Compound; Space group; Functional; Average volume per atom [A^3/atom]
RbCuZrS3; Cmcm; revPBE; 24.1